- gas-phase dissociation BH2(NHtBu) → BH2 + NHtBu: B2GP-PLYP-D3(BJ)//ωB97X-D3(BJ) (remark: not checked against measurements) bond dissociation energy at 0 K 5.78 eV